DFT results

PBEsol on HSE06 geometries predicts that Zr on Hf's site next to interstitial O in monoclinic HfO2 (P21/c) (charge -1, spin 1/2, about C1 symmetry) (remark: this charge is never the stable one) has a net spin on all the Hf atoms of -0.02 electrons, a net spin on all the O atoms of 1.02 electrons and a net spin on all the Zr atoms of 0.00 electrons.